a rearranged form of bare C54-TiSi2(001), after adsorbing 5.1 O per nm² (1.57 nm² slab cell) was studied in r2SCAN+rVV10 (remark: a rebuilt layer, which a real surface needn't reach; from a provisional projection), where its pre-modification mean ICOHP of intact back-bonds to Si and Ti at surface Ti sites that receive 1 added O equals -1.75 eV and its modified-surface average ICOHP of uncleaved back bonds to silicon and titanium, for surface titanium bound to 1 of the introduced oxygen atoms equals -1.59 eV.
Zr grain boundary diffusion along the Σ9 (221)[1-10] symmetric tilt boundary in fcc Cu was studied in DFT (PBEsol) (remark: the same calculation in r2SCAN missed its lab check), where its energy of the segregated solute minus that at its most stable site in bulk Cu equals -0.94 eV.
Within HSE06 on r2SCAN geometries, the O atom (of those within 4 Å) whose 1s level changes most at an O vacancy (charge +2) in amorphous Ga-Zn oxide (Ga:Zn = 1:1) (remark: such values missed their lab check; a learned potential made the glass; most sites include a lasting rearrangement of the glass) is found to have an average absolute quadrupolar coupling constant C_Q of O-17, 5 sites bonded to 3 Ga of 5.96 MHz, an average magnitude of C_Q = e²qQ/h for ¹⁷O over the 5 sites with a bonding environment of 3 Ga and 1 Zn of 2.94 MHz and an average magnitude of C_Q = e²qQ/h for ¹⁷O over the 7 sites with a bonding environment of 1 Ga and 2 Zn of 4.92 MHz.
Within DD-PBE0, O_i in a-Ga-Zn-O (Ga:Zn = 1:2) (where the defect of charge 0 is a peroxide species, first O coordinated to Ga at 1.89 Å and Zn at 1.98 Å, second to Zn at 1.96 and 1.98 Å, EF at the bottom of the conduction band, with respect to 1/2 O2) (remark: a learned potential made the glass; not checked against measurements, and a related check on crystals missed; one site in one model; includes a lasting rearrangement of the glass) is found to have a defect formation energy E^f[X^q] for q = -2 of -3.30 eV.